compound, space group, case, method, result
ordered Ge0.5Si0.5O2, "P21, monoclinic", under biaxial strain of +1.5% in the (001) plane, DFT (PBE), hole effective mass (harmonic mean over directions) 2.886 m₀
VNbTe5, Amm2, -, PET-OMat-S (machine-learned potential), bulk modulus 38 GPa